DFT results

| compound | symmetry | case | method | remark | result |
|---|---|---|---|---|---|
| fluorine-terminated m-ZrO₂(1̄11) with a F surface density of 18.0 nm⁻² | - | ligand transfer F* + BBr3 → Br* + BFBr2, which hands Br to a top Zr atom (originally bonded to 5 F and 3 O), 1.33 nm² cell | RPBE//r2SCAN+rVV10 | not checked against measurements; includes a rearrangement after desorption; the starting site has a lower form; the surface is metastable, as it has a lower form | desorption energy of the gaseous reaction product -1.62 eV |
| amorphous 1:3:2 indium-gallium-zinc oxide | - | Ga atom (with a share of the trapped electrons; neighbours O at 1.84, 1.95 and 2.05 Å; nearest metal Zn at 2.45 Å; 1.38 Å from the defect) at an O vacancy (charge 0; the missing O was bonded to 1 Ga and 3 Zn; nearest metals Zn at 1.2 Å, Ga at 1.4 Å, Zn at 3.0 Å, Zn at 3.2 Å and Ga at 3.2 Å) | HSE06 ΔSCF on r2SCAN geometries | not checked against measurements; a learned potential made the glass; includes a lasting rearrangement of the glass | Ga 2p XPS binding energy shift vs. the mean over Ga atoms in the defect-free film -0.70 eV |
| rutile TiO₂ (110) with no adsorbates | - | reaction H2 → H* + H* (dissociative adsorption), 1.15 nm² cell | transition-state theory on rev-vdW-DF2//r2SCAN+rVV10 | r2SCAN+rVV10 missed its lab check on barriers; sensitive to the slab's thickness | log10 r (r in s⁻¹ per free site), from the gas phase at 1 Torr and 100 °C -6.0; log10 r (r in s⁻¹ per free site), from the gas phase at 1 Torr and 200 °C -4.0; log10 r (r in s⁻¹ per free site), from the gas phase at 1 Torr and 300 °C -2.7; log10 r (r in s⁻¹ per free site), from the gas phase at 1 Torr and 400 °C -1.8 |
| a shorted capacitor of polar (Pca21) Hf0.5Zr0.5O2 (111) between Rh(111) electrodes | - | 6 cation planes thick, ordered alloy, fcc Rh strained to fit the film, abrupt single-domain model, polarization counted from cubic fluorite, with 1/2 O removed for each outermost cation at its top interface, polarized away from the top interface, planes counted from the interface that the polarization points away from | r2SCAN+rVV10 | not checked against measurements | mean QTAIM charge of the cations in cation plane 1 2.44 e; mean QTAIM charge of the cations in cation plane 2 2.67 e; mean QTAIM charge of the cations in cation plane 3 2.67 e; mean QTAIM charge of the cations in cation plane 4 2.67 e; mean QTAIM charge of the cations in cation plane 5 2.67 e; mean QTAIM charge of the cations in cation plane 6 2.53 e |
| one niobium atom incorporated on the silicon sublattice of ScSi at 0.4 Å below the scandium-terminated (010) face | - | axes c < a < b | BEEF-vdW on rescaled rev-vdW-DF2 geometries | the same calculation in rev-vdW-DF2 missed its lab check on pure metals | E_sub (Nb replacing Si, solid Nb and Si as references) 3.23 eV; segregation energy E_seg with respect to the same type of site at a depth of 5.4 Å (negative if this site is favoured) -0.36 eV |
| orthorhombic Hf0.5Zr0.5O2(100) on amorphous SiO2 | - | Hf atom (bonded to 6 O at 1.97 to 2.70 Å and 1 N at 2.05 Å; bonded to the added N; 1.3 Å into the orthorhombic Hf0.5Zr0.5O2 from the interface) at an O vacancy with added N (charge -1; 0.3 Å into the orthorhombic Hf0.5Zr0.5O2 from the interface) in a stack | hybrid DFT (HSE06) | one small model of the interface; the alloy is an ordered stand-in | Hf IAO charge (ground state) 1.50 e |
| MgO | Fm-3m | Ga on Mg's site, charge 0, spin 1/2, about Oh symmetry, nucleus: Mg with 6 O at 2.10 Å, 5.95 Å from the atom with the most spin, mean of 12 alike | PBEsol on HSE06 geometries | this charge is never the stable one; the isotropic part lacks core polarization | ²⁵Mg Fermi contact term a_iso -2.00 MHz; anisotropic ²⁵Mg hyperfine coupling constant b (A∥ = a + 2b) -0.02 MHz |
| otherwise clean GaP(110) | - | reaction Ga(C2H5)2* → GaC2H5* + H* + C2H4(g) (β-hydride elimination; the group's β H atom goes to a surface Ga atom that is three or more bonds from its site) at two bonded surface atoms (Ga-H and P-Ga(C2H5)2), 1.25 nm² cell | HSE06-D3(BJ)//r2SCAN+rVV10 | its k-points omit Γ, so the gap may be too wide | energy of the slab's lowest unoccupied state relative to the vacuum level after reaction and removal of any gas-phase product -3.15 eV |
| wurtzite AlN | P63mc | C on N's site next to Ca on Al's site, charge -1, spin 1/2, about C3v symmetry, nucleus: Al with 4 N at 1.87 to 1.89 Å, 4.16 Å from the atom with the most spin, mean of 6 alike | PBEsol on HSE06 geometries | the isotropic part lacks core polarization | ²⁷Al Fermi contact coupling A_iso 1.48 MHz; ²⁷Al dipolar hyperfine coupling b (A_∥ = a_iso + 2b) 0.58 MHz |
| Ga-Zn-O in the amorphous phase (Ga:Zn at. ratio 1:1) | - | Zn atom (with a share of the trapped electrons; neighbours O at 1.85 and 2.36 Å; nearest metal Ga at 2.39 Å; 1.89 Å from the defect) at an O vacancy (charge 0; the missing O was bonded to 2 Ga and 1 Zn; nearest metals Ga at 1.7 Å, Zn at 1.9 Å, Ga at 2.9 Å, Ga at 3.0 Å and Ga at 3.6 Å) | DFT (r2SCAN) | not checked against measurements; a learned potential made the glass; includes a lasting rearrangement of the glass; with the core hole its sign may differ | ΔE_B(Zn 1s, initial state) with respect to the pristine-film Zn average 1.33 eV; Zn 1s binding energy shift without final-state effects, relative to the same atom in the absence of the defect 0.57 eV |
| amorphous In-Ga oxide (In:Ga = 1:2) | - | Ga atom (bonded to 5 O; 3.90 Å from the defect) at an O vacancy holding one H (charge -1; as H on metal; the missing O was bonded to 3 Ga; nearest metals Ga at 1.6 Å, In at 2.2 Å, Ga at 2.3 Å, Ga at 2.9 Å and Ga at 3.4 Å) | LAK on r2SCAN geometries | such values missed their lab check; a learned potential made the glass; metals trap two of the electrons, and in HSE06 such forms are almost never as stable as charge +1 | C_Q (e²qQ/h) of ⁷¹Ga 13.7 MHz |
| the reactant complex of the gas-phase protolysis HfI4 + HN(CH3)2 → Hf(N(CH3)2)I3 + HI | - | singlet | r2SCAN-D4//ωB97X-D3(BJ) | not checked against measurements | ΔH_298 with respect to the isolated reactants -87.8 kJ/mol |
| In-Zn-O in the amorphous phase (In:Zn at. ratio 1:2) | - | O atom (bonded to 4 Zn; 2.76 Å from the defect) at interstitial H (charge -1; as H on metal; nearest metals In at 1.8 Å, Zn at 1.9 Å, Zn at 2.1 Å, In at 2.9 Å and In at 2.9 Å) | DFT (r2SCAN) | such values missed their lab check; a learned potential made the glass; usually not the lowest form at this charge | ¹⁷O quadrupolar coupling constant C_Q -2.10 MHz; EFG tensor asymmetry 0.70 |
| bare amorphous Al2O3 | - | surface Al atom (bonded to 3 O, and to Cl of the adsorbate; 0.1 Å below the adsorbate-free surface's top heavy atom) beside reacted SiMe3Cl (split into C3H9Si (on O) and Cl (on Al)), coverage 0.90 per nm² | r2SCAN+rVV10 | one small patch, and a learned potential made the glass; other products may be lower | distance from Al to its nearest bonded O neighbour 1.72 angstrom; maximum Al–O bond length 1.83 angstrom; aluminum–chlorine bond distance to the adsorbate 2.14 angstrom |
| wurtzite GaN | P63mc | Ca on Ga's site next to Zn on Ga's site, in its lowest form at each charge | DD-r2SCAN | the pair may not be bound; its two charges lie on unlike sites or axes; not checked against measurements | (-1/-2) thermodynamic transition level above the valence band edge 1.69 eV; pressure coefficient of the energy separation from the VBM up to the (-1/-2) level 7 meV/GPa; pressure coefficient of E_C − ε(-1/-2) 31 meV/GPa |
| interstitial H near SiO₂ on the (0001)/(000-1) faces of 4H-SiC, model 3 | - | 1.4 Å into the amorphous SiO2 from interface 1, the Si face, (0001), of 4H-SiC against SiO2, bonded to 1 C at charge +1, bonded to 1 C at charge -1, Fermi level at the VBM of 4H-SiC, against H2 molecules | hybrid DFT (HSE06) | one site in one model; not checked against measurements | defect formation energy E_f for q = -1 2.52 eV |
| dissociation of adsorbed SiH₃CH₃ into SiH₂CH₃* and H* on Si-terminated WSi₂(112) (tetragonal phase) bearing 4.0 N(CH₃)₂ per nm² | - | 1.24 nm² cell | optB88-vdW//rev-vdW-DF2 | the same calculation in rev-vdW-DF2 missed its lab check on clean surfaces' barriers | reaction barrier measured from the adsorbed reactant 1.04 eV; reverse activation barrier from the separately adsorbed products 1.60 eV; TS energy vs. gas-phase reactant 0.64 eV |
| a single Au adatom at an A step (with a square microfacet) of Ir(111) | - | - | transition-state theory on PBEsol with r2SCAN+rVV10's prefactor | the same calculation in r2SCAN+rVV10 missed its lab check on barriers | step-edge diffusion hop rate per path along the lower side of the step at 25 °C 1100 s⁻¹; step-edge diffusion hop rate per path along the lower side of the step at 100 °C 88000 s⁻¹; step-edge diffusion hop rate per path along the lower side of the step at 250 °C 1.3e+07 s⁻¹; step-edge diffusion hop rate per path along the lower side of the step at 400 °C 2e+08 s⁻¹ |
| surface reaction NiCl₂(ads) → NiCl(ads) + Cl(ads) on Al/Ni-terminated NiAl(110) initially covered with CH₃CH(CH₂)CH₃ at 3.2 per nm² | - | 0.94 nm² cell | RPBE//rev-vdW-DF2 | this method puts whole depositions too far uphill; it may split as it lands | energy change of the surface reaction, each species adsorbed on its own -0.41 eV |
| amorphous In-Zn oxide (In:Zn = 1:1) | - | Zn atom (bonded to 4 O; 4.00 Å from the defect) at an O vacancy (charge +2; the missing O was bonded to 2 In and 2 Zn; nearest metals In at 2.4 Å, In at 2.7 Å, Zn at 2.7 Å, Zn at 2.7 Å and Zn at 2.7 Å) | LAK on r2SCAN geometries | such values missed their lab check; a learned potential made the glass | ⁶⁷Zn quadrupolar coupling constant C_Q 20.5 MHz |
| cubic ordered AlSb₀.₇₅As₀.₂₅ | P4̄3m | Pd replacing Al, an ordered alloy | r2SCAN+rVV10 with HSE06 band edges | - | E_ZPL (hole capture, initial charge -1) 0.74 eV |
| reactant complex of the gas-phase oxidative addition Rh(EtCp)(CO) + HF → RhH(EtCp)F(CO) | - | singlet | PW6B95-D3(BJ)//ωB97X-D3(BJ) | not checked against measurements | ΔH_298 with respect to the isolated reactants -28.2 kJ/mol |
| cristobalite-like GeSe2 | I-42d | interstitial Ni | DD-RSH-CAM | - | shortest Ni–Se separation, defect charge +2 2.50 angstrom; shortest Ni–Se separation, defect charge +1 2.48 angstrom; shortest Ni–Se separation, defect charge -1 2.36 angstrom |
| orthorhombic CoYGe₂ | Cmcm | averaged over orientations, single crystal with fully diffuse surfaces | RPBE + a Boltzmann size-effect model | not checked against measurements; its bulk resistivity comes from a calculation that missed its lab check | square-wire resistivity at 295 K and 5 nm linewidth 76.2 micro-ohm cm; square-wire resistivity at 295 K and 10 nm linewidth 55.1 micro-ohm cm; square-wire resistivity at 295 K and 20 nm linewidth 44.8 micro-ohm cm; square-wire resistivity at 295 K and 50 nm linewidth 39.1 micro-ohm cm |